Computed values

Pb<sub>3</sub>Zn<sub>3</sub>STe<sub>5</sub> in P3m1 / PBEsol / volume per atom: 34 Å³/atom
Ga4PBi2Sb in I-42m, at 1 GPa / PBE / volume per atom: 29 Å³/atom